Computed values

- Ni2PtF8 [C2/m], (100) surface, 9.2 Å film: r2SCAN (remark: not the ground state) specific surface energy 0.59 J m⁻²
- PtCu$_{2}$ (001) surface [No. 141], slab thickness = 11.1 Å: r2SCAN specific surface energy 1.88 J m⁻²
- PdAu$_{2}$In (100) surface [No. 119], slab thickness = 10.3 Å: r2SCAN specific surface energy 1.08 J m⁻²
- PtTl$_{2}$Cl$_{6}$ (111) surface [Fm$\bar{3}$m, #225], 22.4 Å film: PET-OMat-S (machine-learned potential) specific surface energy 0.03 J m⁻²
- V$_{5}$Si (010) surface [No. 65], slab thickness = 12.2 Å: optB88-vdW (remark: doubtful: it includes the strain energy of another functional's geometry) specific surface energy 3.15 J m⁻²
- FePt$_{2}$Ga (100) surface [No. 139], slab thickness = 5.8 Å: SCAN+rVV10 (remark: doubtful: it includes the strain energy of another functional's geometry) specific surface energy 2.16 J m⁻²
- NiSiO$_{3}$ (001) surface [No. 15], slab thickness = 9.7 Å: PBEsol (remark: doubtful: the cells may differ in a second way, such as a distortion that only some of them made, so their differences needn't come from the stated change) specific surface energy 1.09 J m⁻²
- ZrAgAl (110) surface [No. 63], slab thickness = 9.1 Å: LDA (remark: doubtful: it includes the strain energy of another functional's geometry) specific surface energy 2.03 J m⁻²
- LiLaSn$_{2}$ (100) surface [No. 63], slab thickness = 11.3 Å: r²SCAN+SOC (remark: doubtful: it includes the strain energy of another functional's geometry) specific surface energy 0.81 J m⁻²
- TiSiNbGe3 [C2], (100) surface, 8.6 Å film: PBEsol specific surface energy 1.74 J m⁻²
- MgHf$_{2}$S$_{4}$ (001) surface [No. 12], slab thickness = 11.0 Å: HSE12s (remark: doubtful: it includes the strain energy of another functional's geometry) specific surface energy 1.75 J m⁻²
- Mn (010) surface [No. 63], slab thickness = 13.7 Å: BEEF-vdW (remark: doubtful: it includes the strain energy of another functional's geometry) specific surface energy 3.29 J m⁻²
- MoRhCo$_{2}$ (11$\bar{2}$0) surface [No. 156], slab thickness = 8.0 Å: LDA (remark: doubtful: it includes the strain energy of another functional's geometry) specific surface energy 3.04 J m⁻²
- UReB4 [Cmmm], (010) surface, 13.9 Å film: N12 (remark: doubtful: it includes the strain energy of another functional's geometry) specific surface energy 3.18 J m⁻²
- TaCo$_{3}$ (10$\bar{1}$0) surface [No. 194], slab thickness = 8.8 Å: PET-OMat-S (machine-learned potential) specific surface energy 2.59 J m⁻²
- orthorhombic BaVS$_{3}$ (010) surface, slab thickness = 11.4 Å: r2SCAN (remark: doubtful: this method may have relaxed the cell to another structure than the given one) specific surface energy 0.35 J m⁻²
- Mn$_{2}$Rh$_{3}$Ge (11$\bar{2}$0) surface [No. 164], slab thickness = 8.5 Å: BEEF-vdW (remark: doubtful: it includes the strain energy of another functional's geometry) specific surface energy 1.73 J m⁻²
- Sc$_{5}$HfN$_{6}$ (010) surface [No. 12], slab thickness = 14.2 Å: PET-OMat-S (machine-learned potential) specific surface energy 2.45 J m⁻²
- Cd$_{4}$HgS$_{3}$Se$_{2}$ (010) surface [No. 44], slab thickness = 10.5 Å: HSE06 specific surface energy 0.32 J m⁻²
- La3RuIn [P63/mmc], (10-10) surface, 13.0 Å film: HSEsol (remark: doubtful: it includes the strain energy of another functional's geometry) specific surface energy 0.67 J m⁻²
- MgTaRh$_{2}$ (110) surface [No. 123], slab thickness = 4.3 Å: HSEsol+SOC (remark: doubtful: it includes the strain energy of another functional's geometry) specific surface energy 2.02 J m⁻²
- ZrCoC (10$\bar{1}$0) surface [No. 189], slab thickness = 20.6 Å: r2SCAN specific surface energy 2.29 J m⁻²
- HgZnSe2 [I-42d], (110) surface, 6.3 Å film: LDA (remark: doubtful: it includes the strain energy of another functional's geometry) specific surface energy 0.41 J m⁻²
- 3C-SrIrO$_{3}$ (100) surface, slab thickness = 8.4 Å: r²SCAN+SOC (remark: doubtful: it includes the strain energy of another functional's geometry) specific surface energy 1.43 J m⁻²